First-principles data

- Cu2AsBr (space group #160): LDA (remark: doubtful) unit cell dimension c 21.34 angstrom
- SiC (space group #156): Tersoff (force field) energy per atom referenced to the P63mc structure 0.00 meV/atom